Simulation summary

[hybrid DFT (HSE06)] CaTaF7 in Cmcm: calculated VBM–CBM gap = 7.26 eV
[DFT (r2SCAN)] TmAuAl4Ge2 in R-3m, rhombohedral (remark: 4f moments left out): magnetization M = 0.00 μB/atom
[DFT (r2SCAN)] KAg4F4 in C2/m, monoclinic, no spin: ΔEf = -1.41 eV/atom
[DFT-PBE] Sc5NiSi2 in Cmcm, orthorhombic: ΔEf = -0.61 eV/atom